Calculated properties

Q: What does GGA-PBEsol give for Ag$_4$NaCl$_5$ (I4/mmm)?
A: The elastic stiffness coefficient c$_{13}$ is 38.69 GPa, the elastic stiffness coefficient c$_{33}$ is 74.87 GPa, the elastic stiffness coefficient c$_{44}$ is 6.02 GPa, the Poisson's ratio from the Hill-averaged bulk and shear moduli is 0.410, the longitudinal wave velocity of the polycrystalline aggregate is 3.471 km/s and the aggregate shear-wave velocity V$_S$ is 1.354 km/s.